compound, space group, system, functional, remark, result
scandium tin silicide (Sc3Sn3Si2), "P-62m, no. 189", -, DFT-HSE06, doubtful: it includes the strain energy of another functional's geometry, formation energy -0.46 eV/atom
K3F2Br, "Immm, no. 71", "(100) slab, 12.8 Å thick", r2SCAN+SOC, -, electron affinity 0.88 eV
Au4In2SnSb, I4/mmm, "(100) surface, 14.0 Å film", DFT-PBEsol, doubtful, surface energy 0.55 J/m2
In7P5Sb2, "Cm, no. 8", "gallium replacing indium (Ga_{In}) (site 6 of 7), 1 in every 21 substituted", DFT-r2SCAN, -, lattice constant a 7.429 Å; lattice constant b 4.280 Å; lattice constant c 24.79 Å; mean distance from the doped site to its 4 nearest neighbours 2.512 Å; change in volume per atom -1.064 %
ScCr2Pd9 intermetallic, "P4/mmm, no. 123", "neutral palladium vacancy (V_{Pd}) (site 3 of 4), 48-atom host supercell", DFT-PBEsol, not the ground state, density of states within about 0.4 eV of the Fermi level 1.031 states/eV per atom; spin polarisation near the Fermi level 43.24 %; largest spin moment on one atom 2.889 μB
Mo3S5Te, -, "neutral sulfur vacancy (V_{S}) (site 4 of 5) in a sheet, 27-atom cell, μ_i = μ_i(pure element)", DFT-r2SCAN, doubtful: it includes the strain energy of another functional's geometry, formation energy 2.69 eV
CaNi5Al7 intermetallic, "Imm2, no. 44", "neutral aluminum-on-nickel antisite (Al_{Ni}) (next to 6 Al and 4 Ni), 26-atom cell, μ_i = μ_i(pure element)", MS0, doubtful: it includes the strain energy of another functional's geometry, formation energy -0.14 eV
copper cadmium aluminum telluride (CuCdAlTe3), "Cm, no. 8", "(010) slab, 8.7 Å thick", WC, doubtful: it includes the strain energy of another functional's geometry, surface energy 0.40 J/m2
MgNbPt2, P4/mmm, -, DFT-HSE06, doubtful, mean Fermi velocity 7.217 10⁵ m/s
GaAlPSb, "P-4m2, no. 115", "sulfur replacing phosphorus (S_{P}) (next to 4 Al), 1 in every 8 substituted", DFT-r2SCAN, -, substitution energy 0.30 eV
MoCuAl4 intermetallic, "P4/mmm, no. 123", "tungsten replacing molybdenum (W_{Mo}), 1 in every 4 substituted", PBEsol+DMFT, -, largest lasting moment of a d shell in the paramagnet 0.252 μB; largest instantaneous moment of a d shell 1.803 μB
LiSr4B3N6, "Im-3m, no. 229", "neutral nitrogen vacancy (V_{N}), 28-atom host supercell", DFT-r2SCAN, -, mean outward shift of the defect site's first shell of neighbours 0.011 Å; largest shift of a host atom 0.294 Å
Mg2Sc2Ag3 intermetallic, "R-3m, no. 166", "tungsten replacing scandium (W_{Sc}), 1 in every 8 substituted", DFT-r2SCAN, -, lattice constant a 4.794 Å; lattice constant c 21.34 Å; mean distance from the doped site to its 10 nearest neighbours 2.922 Å; change in volume per atom -1.418 %
Hf2RuAu6 intermetallic, "C2/m, no. 12", -, DFT-HSE06, -, density of states within about 0.2 eV of the Fermi level 0.282 states/eV per atom
TaPd6Al intermetallic, "P4/mmm, no. 123", "neutral tantalum vacancy (V_{Ta}), 32-atom host supercell", LAK, -, density of states within about 0.4 eV of the Fermi level 0.527 states/eV per atom
yttrium boride (YB), "Cmcm, no. 63", "(100) slab, 8.8 Å thick", DFT-PBEsol, -, surface energy 1.78 J/m2
Cd4ZnS3Se2, "Cm, no. 8", "neutral cadmium vacancy (V_{Cd}) (site 2 of 4), 30-atom host supercell", DD-RSH-CAM, -, calculated widest gap near the Fermi level 2.404 eV; calculated gap between filled and empty levels 2.404 eV
yttrium vanadium oxide (Y2VO5), "C2/c, no. 15", "phosphorus replacing vanadium (P_{V}), 1 in every 4 substituted", DFT-HSE06, -, calculated gap between filled and empty levels 0.672 eV; net spin moment of the cell 4 μB; largest spin moment on one atom 1.749 μB
Rh5Sn intermetallic, "Cmmm, no. 65", "neutral rhodium vacancy (V_{Rh}) (site 1 of 3), 36-atom host supercell", DFT-r2SCAN, -, mean outward shift of the defect site's first shell of neighbours -0.033 Å; largest shift of a host atom 0.128 Å
MoNi5 intermetallic, "F-43m, no. 216", "rhenium replacing molybdenum (Re_{Mo}), 1 in every 4 substituted", DFT-r2SCAN, -, density of states within about 0.4 eV of the Fermi level 1.027 states/eV per atom
ZrAuCu intermetallic, "I4mm, no. 107", -, DFT-PBEsol, -, volume 16.7 Å³/atom
ordered WS1.5Se0.5, "P2_1/m, no. 11", -, rev-vdW-DF2, -, lattice constant a 5.542 Å; lattice constant b 3.203 Å; lattice constant c 12.64 Å; density 8.037 g/cm³; mean distance to the nearest neighbour 2.436 Å; β of the conventional cell 90.44 °
Na4Al2Sc2Te5Se3, Cm, -, PET-OMat-S (machine-learned potential), -, transverse speed of sound in a polycrystal 2.110 km/s; elastic Debye temperature 233.9 K
Ta2NbW3Mo6 intermetallic, "Immm, no. 71", "(001) slab, 6.7 Å thick", DFT-PBEsol, -, calculated band gap 0.00 eV